Computed values

Within PBEsol, MnP-type nickel monosilicide is found to have a d$_{max}$ from Ni to its first coordination shell of 2.655 Å.
Within PBE, Fe$_{2}$Ni$_{3}$Pt$_{3}$ in Cmmm, no. 65 (at a pressure of 10 GPa) is found to have a d$_{max}$ from Ni to its first coordination shell of 2.761 Å and a ΔV/V$_{0}$ of -4.261 %.
NiPt in P2, no. 3 (uniaxial strain ∥ [001]: -0.8%) was studied in PBE, where its d$_{max}$ from Ni to its first coordination shell equals 2.778 Å and its strain averaged over the two transverse directions equals 0.249 %.
NiPtRu$_{2}$ in P2/m, no. 10 (at a pressure of 3 GPa) was studied in PBE, where its d$_{max}$ from Ni to its first coordination shell equals 2.682 Å and its ΔV/V$_{0}$ equals -1.095 %.
CoGeNiSi in Pmc2$_{1}$, no. 26 (uniaxial strain ∥ [010]: +1.5%) was studied in PBEsol, where its d$_{max}$ from Ni to its first coordination shell equals 2.774 Å and its strain averaged over the two transverse directions equals -0.545 %.
Within PBEsol, Ni$_{3}$Sn$_{4}$ in C2/m, no. 12 (under biaxial strain of +1% in the (001) plane) is found to have a d$_{max}$ from Ni to its first coordination shell of 2.744 Å and a lattice strain Δd/d$_{0}$ of the (001) planes of -0.855 %.
Within PBEsol, Al$_{2}$LaNi in Cmmm, no. 65 (under biaxial strain of -0.75% in the (001) plane) is found to have a d$_{max}$ from Ni to its first coordination shell of 2.492 Å and a lattice strain Δd/d$_{0}$ of the (001) planes of 0.521 %.
Within PBE, Al$_{5}$CoNi$_{3}$Ru in Amm2, no. 38 is found to have a d$_{max}$ from Ni to its first coordination shell of 2.974 Å.
Within LDA, AuNiSn$_{8}$ in C222, no. 21 (under biaxial strain of +1% in the (001) plane) is found to have a d$_{max}$ from Ni to its first coordination shell of 2.680 Å and a lattice strain Δd/d$_{0}$ of the (001) planes of -0.642 %.
Within PBEsol, Fe2CoNi in P2/m (-2% uniaxial strain along [010]) is found to have a d$_{max}$ from Ni to its first coordination shell of 2.439 Å and a strain averaged over the two transverse directions of 1.065 %.
Within PBEsol, Ge$_{2}$Ni$_{3}$PtSi$_{2}$ in Pm, no. 6 (uniaxial strain ∥ [001]: +1%) is found to have a d$_{max}$ from Ni to its first coordination shell of 2.817 Å and a strain averaged over the two transverse directions of -0.332 %.
Within PBE, MnFe2Pt2Ni7 in Pmmm (+2% uniaxial strain along [001]) is found to have a d$_{max}$ from Ni to its first coordination shell of 2.670 Å and a strain averaged over the two transverse directions of -0.702 %.